r2SCAN + spin-orbit coupling gives tetragonal iron hemiboride in I4/mcm a magnetocrystalline anisotropy energy per unit volume of -0.23 MJ/m³, a MAE of -0.019 meV per magnetic atom and a spin-only saturation magnetization μ₀M_s of 1.97 T. Measurements on it find a magnetic anisotropy constant of 0.43 MJ/m³ (magnitude only) and a saturation magnetisation of 1.596 T (tetragonal, 293 K).

r2SCAN meta-GGA predicts that BaMgS<sub>4</sub>Si in P2<sub>1</sub>/m has a Ba 5p orbital occupancy per atom of 6.0, a band center ε_5p − E<sub>VBM</sub> of occupied Ba states of -12.85 eV, a Si 3p orbital occupancy per atom of 2.3, a S 3p orbital occupancy per atom of 5.0 and a band center ε_3p − E<sub>VBM</sub> of occupied S states of -2.55 eV.